Computed values

crystal & space group & system & method & remark & result \\
\hline
a Ga dangling bond (backed by three N) with added H near the interface of SiO2 on GaN(1-100) & - & 0.6 Å into the GaN from interface 1 & r2SCAN & one site in one model; a metastable level in HSE06; a lower structure may be missing; the passivant doesn't stay bonded at the defect; the defect moves or rebonds away from this site; the same calculation in HSE06 missed its lab check & transition level above valence band of GaN (+2/+1) 1.70 eV; transition level above valence band of GaN (+1/0) 0.67 eV \\
α-cristobalite SiO2 cut along the (101) plane and hydroxylated to 4.9 Q³ Si–OH groups per nm² & - & etch step (*O)3SiBr + HCl(g) → (*O)2SiBrCl + *OH (HCl breaking the Si-O back bond), simulation box with 1.63 nm² in-plane area & r2SCAN+rVV10 & charges from the smooth valence density & total Bader charge of the atoms that came from the gas (at the transition state) -0.06 e; total Bader charge of the atoms that came from the gas (with the products adsorbed) -0.05 e \\
aqueous half-reaction [Cu(CH4N2S)(H2O)5]²⁺ + e⁻ ⇌ [Cu(CH4N2S)(H2O)3]⁺ + 2 H2O & - & ligand, in any protonation state: thiourea & ωB97M-V/SMD//B3LYP-D4 with no outer waters and a literature proton hydration energy & this method missed its lab check; the method's mean absolute error on like measurements is 0.49 V; a structure keeps a stray imaginary mode & standard reduction potential vs SHE 1.03 V \\
hafnium zirconium oxide (HfZrO4) & Pc & cobalt-for-hafnium substitution, N↑ − N↓ equivalent to 4 μB at q = -1 and 3 μB at q = -2 & DD-r2SCAN & the host also self-traps holes; such values missed their lab check & emission width at 0 K (hole capture at charge -2) 0.50 eV \\
bare (111) face of platinum & - & reaction Ru(tmm)(CO)3 → C7H5O3Ru* + H* (by C-H scission; Ru(tmm)(CO)3 = tricarbonyl(trimethylenemethane)ruthenium) at a full inhibitor layer of acetylacetone (enol) (bound by Hacac → C5H7O2* + ½ H2; 2.4 per nm²), 1.67 nm² of surface per supercell & optB88-vdW//r2SCAN+rVV10 & not checked against measurements & transition-state energy (relative to the separated reactants) 2.18 eV; activation barrier (from the adsorbed state) 2.98 eV; shift of the transition-state energy by the inhibitor (inhibited less uninhibited surface, each at its best site) 4.39 eV; reaction energy (from the separated reactants to the adsorbed products) 1.25 eV \\
In on Si's site near the interface of HfO2/SiO2 on Si0.75Ge0.25(001) strained to Si & - & 3.0 Å below interface 1 on the Si0.75Ge0.25 side, top SiO2/Si0.75Ge0.25(001) interface & TASK & one site in one model; the same calculation in HSE06 missed its lab check & transition level above valence band of Si0.75Ge0.25 (0/-1) 0.09 eV \\
polar orthorhombic (Pca21) ZrO2 with Ge on 6.25% of the cation sites & - & (111) film, +1% epitaxial strain, one Zr30Ge2O64 SQS supercell & r2SCAN+rVV10 & - & volume per cation site 34.13 Å³; mean polar displacement of the anions from their fluorite sites 0.222 Å; mean in-plane stress (positive if tensile) 2.3 GPa \\
Al(CH3)3(a) → Al(CH3)2(a) + CH3(a) on the nickel (111) surface & - & - & optB88-vdW//rev-vdW-DF2 & the same calculation in rev-vdW-DF2 missed its lab check; it probably has a faster way to split; no saddle, as the path falls straight to the products; the top lies below the separated reactants or products & energy of the proposed path's top above the adsorbed reactant -0.04 eV; energy of the proposed path's top relative to the gas-phase reactant -1.48 eV \\